We ran r²SCAN on Ga substituting for Al (Ga_Al) (site 2 of 5) in La2AuAl7 (P4mm) (1 of 28 replaced) and found that its electronic DOS in a window of about ±0.4 eV centered on the Fermi energy is 0.352 states/eV per atom. We ran optB88-vdW on a (001) film of LaRuIn4 (about 15 Å thick (on the ordered crystal's own axes), with Sn for the outermost In) and found that its electronic DOS in a window of about ±0.2 eV centered on the Fermi energy is 0.462 states/eV per atom. When Se substituting for P (site 2 of 4) in a sheet of SiP2 (1 in 32) is calculated with r²SCAN, the calculated largest Eg near the Fermi energy is 1.562 eV and the calculated highest occupied to lowest unoccupied eigenvalue gap is 0.000 eV. We ran HSE12 on Ca3Pt3NiPd2Ge6 (F222) and found that its calculated electronic band gap is 0.00 eV. When a neutral S vacancy (site 4 of 4) in ZrSSe (P3m1) (36-atom cell) is calculated with r²SCAN+D3(BJ), the avg. 1NN radial relaxation around the defect (+ outward, − inward) is 0.366 angstrom and the largest host-atom relaxation distance is 0.383 angstrom. When a freestanding sheet of ordered Hf0.75Zr0.25S2 (R-3m) (2 monolayers) is calculated with r²SCAN+D3(BJ), the cleavage energy is 0.31 J/m2. We ran HSE06 on a neutral Ti-on-Hf antisite defect (Ti_Hf) (site 2 of 2) in Hf2TiVO8 (Pmmm) (supercell size: 36 atoms, reference: pure elements) (remark: doubtful: it includes the strain energy of another functional's geometry) and found that its defect formation energy is 1.33 eV. We ran r²SCAN on a (11-20) slab of Na2TaVSe4 (P-6m2) (8.6 Å thick film) and found that its average distance from each atom to its closest neighbor is 2.595 angstrom, its extent of the slab's atomic coordinates along the surface normal is 7.865 angstrom and its shortest interatomic distance d_min is 2.410 angstrom.